| Compound | Space group | Method | Elastic constant (C46) [GPa] |
|---|---|---|---|
| Ag3Zn3Ga2 | C2/m | r2SCAN | -10.9 |